DFT results

## amorphous Ru50Ta50 with one Ta atom replaced by Re, mean over sites
r²SCAN results
remark: not checked against measurements; a learned potential made the glass; only 2 sites gave a value
substitution energy relative to bulk Re and bulk Ta: 0.54 eV

## substitutional Ge at the Si site 1.9 Å below the Co/Si-terminated CoSi2(110) surface
r2SCAN+rVV10 on rescaled rev-vdW-DF2 geometries results
remark: the same calculation in rev-vdW-DF2 missed its lab check on pure metals
substitution energy of Ge for Si relative to bulk Ge and bulk Si: 0.74 eV
solute segregation energy (zero at the corresponding site 3.8 Å deep, negative where this site is more stable): 0.02 eV

## single molybdenum atom substituted into the palladium lattice 2.3 Å beneath the (111) face
RPBE on rescaled rev-vdW-DF2 geometries results
remark: the same calculation in rev-vdW-DF2 missed its lab check on pure metals
substitution energy of Mo for Pd relative to bulk Mo and bulk Pd: -1.29 eV
solute segregation energy (zero at the corresponding site 4.5 Å deep, negative where this site is more stable): -0.17 eV

## W substituting for one Ta atom at a depth of 1.3 Å in Al-terminated Al3Ta(110)
rev-vdW-DF2 results
remark: this method missed its lab check on pure metals
substitution energy of W for Ta relative to bulk W and bulk Ta: 0.68 eV
solute segregation energy (zero at the corresponding site 4.0 Å deep, negative where this site is more stable): 0.08 eV

## single zirconium atom substituted into the rhodium lattice 4.3 Å beneath the (111) face
r2SCAN+rVV10 on rescaled rev-vdW-DF2 geometries results
remark: the same calculation in rev-vdW-DF2 missed its lab check on pure metals; the slab may have a lower magnetic state
substitution energy of Zr for Rh relative to bulk Zr and bulk Rh: -2.24 eV

## Al in place of one N atom 0.8 Å below the N-terminated ε-TaN(10-11) surface, Al relaxes off the site
BEEF-vdW on rescaled rev-vdW-DF2 geometries results
remark: the same calculation in rev-vdW-DF2 missed its lab check on pure metals
substitution energy (Al taken from solid Al, N returned to gaseous NH3 minus 3/2 H2): 1.23 eV
solute segregation energy (zero at the corresponding site 4.8 Å deep, negative where this site is more stable): -6.51 eV

## substitutional Zn on one Si site 4.4 Å below the Si-terminated (112) surface of tetragonal MoSi2
r2SCAN+rVV10 on rescaled rev-vdW-DF2 geometries results
remark: the same calculation in rev-vdW-DF2 missed its lab check on pure metals
substitution energy of Zn for Si relative to bulk Zn and bulk Si: 1.18 eV

## I in place of one Al atom 5.8 Å below the Al-terminated RuAl(100) surface
RPBE on rescaled rev-vdW-DF2 geometries results
remark: the same calculation in rev-vdW-DF2 missed its lab check on pure metals
substitutional formation energy E_f (μ_I from gaseous HI minus 1/2 H2, μ_Al from bulk solid Al): 3.73 eV

## single W-for-Ni substitution 3.3 Å under the mixed Ni–Si termination of NiSi(010), axes b < a < c
r2SCAN+rVV10 on rescaled rev-vdW-DF2 geometries results
remark: the same calculation in rev-vdW-DF2 missed its lab check on pure metals
energy to replace one nickel atom with tungsten, using solid tungsten and ferromagnetic solid nickel as reservoirs: 2.17 eV
solute segregation energy (zero at the corresponding site 5.0 Å deep, negative where this site is more stable): -0.15 eV

## stepped Ir(211) with one Ir atom at a depth of 0.7 Å replaced by P
RPBE on rescaled rev-vdW-DF2 geometries results
remark: the same calculation in rev-vdW-DF2 missed its lab check on pure metals
substitutional incorporation energy (P source: gaseous PH3 minus 3/2 H2, Ir sink: crystalline Ir): -0.34 eV
solute segregation energy (zero at the corresponding site 4.6 Å deep, negative where this site is more stable): -1.85 eV

## Si/Ti-terminated C54-TiSi2(131) with one Si atom 2.8 Å below the surface replaced by O, axes a < b < c, O relaxes off the site
r2SCAN+rVV10 on rescaled rev-vdW-DF2 geometries results
remark: the same calculation in rev-vdW-DF2 missed its lab check on pure metals
O_Si defect formation energy with chemical potentials from gas-phase H2O minus H2 for O and the elemental solid for Si: 1.33 eV
solute segregation energy (zero at the corresponding site 4.6 Å deep, negative where this site is more stable): -0.40 eV

## single Mg_Si defect 5.1 Å beneath the Si-terminated PtSi(011) surface, axes b < a < c
RPBE on rescaled rev-vdW-DF2 geometries results
remark: the same calculation in rev-vdW-DF2 missed its lab check on pure metals
substitution energy of Mg for Si relative to bulk Mg and bulk Si: -0.42 eV